An O atom (bonded to 4 In at 2.10 to 2.26 Å) in a-InGaZnO (In:Ga:Zn = 3:2:1) (defect-free, quenched sample 2) was studied in DFT (r2SCAN) (remark: such values missed their lab check; a learned potential made the glass), where its quadrupole coupling C_Q of ¹⁷O equals 2.67 MHz and its field-gradient asymmetry η equals 0.40.
An O atom (bonded to 1 In, 1 Ga and 2 Zn; 3.43 Å from the defect) at an O vacancy holding one H (charge +1; as H on metal; the missing O was bonded to 2 Ga and 1 Zn; nearest metals Ga at 1.8 Å, Zn at 2.3 Å, Ga at 2.3 Å, Zn at 3.1 Å and Ga at 3.1 Å) in amorphous In-Ga-Zn oxide (In:Ga:Zn = 1:3:6) was studied in LAK on r2SCAN geometries (remark: such values missed their lab check; a learned potential made the glass), where its quadrupole coupling C_Q of ¹⁷O equals -2.45 MHz.